Simulation summary

amorphous oxide of Ga and Zn in the atomic ratio 2:1, Ga atom (bonded to 5 O; 3.78 Å from the defect) at an O vacancy with one H 3.5 Å away (charge -1; as H on metal; the missing O was bonded to 2 Ga and 1 Zn; the metals nearest to the vacant site are Ga at 1.3 Å, Ga at 1.8 Å, Zn at 2.1 Å, Ga at 3.2 Å and Ga at 3.5 Å)
functional: LAK on r2SCAN geometries
remark: such values missed their lab check; a learned potential made the glass; metals trap two of the electrons
quadrupole coupling C_Q of ⁷¹Ga: 16.4 MHz

single Ni atom adsorbed on a free-standing β-arsenene monolayer
functional: r2SCAN+rVV10 with spin–orbit coupling
remark: such values missed their lab check
transition level above valence band (0/-1): 1.89 eV
transition level below conduction band (0/-1): -0.09 eV
transition level relative to the vacuum level (0/-1): -3.66 eV

hydroxylated m-HfO$_{2}$($\bar{1}$11) with terminal and bridging OH coverages of 2.3 and 2.3 nm⁻², O atom (in H3OSi; bonded to H and Si, and to Hf of the surface) of the adsorbed product of the step O-SiH2(NHtBu)* + H2O → O-SiH2(OH)* + tBuNH2 (earlier: SiH2(NHtBu)2 binds at O-H and loses NHtBu as tBuNH2), coverage 0.76 per nm²
functional: PBEsol ΔSCF on r2SCAN+rVV10 geometries
remark: not checked against measurements; the product may have lower forms
core-level O 1s binding-energy shift (relative to O bonded to 2 H in gaseous H2O): -2.00 eV

polar o-Hf$_{0.5}$Zr$_{0.5}$O$_{2}$ co-doped on the cation sublattice with Mg (6.25%) and W (6.25%), stress-free, one quasi-random Hf14Zr14Mg2W2O64 cell, single domain, axis 1 the long one and 3 along the polarization as counted from fluorite
functional: LDA
remark: not checked against measurements
elastic constant C11: 381 GPa
elastic constant C22: 385 GPa
elastic constant C33: 372 GPa
elastic constant C23: 129 GPa
elastic constant C13: 117 GPa
elastic constant C12: 153 GPa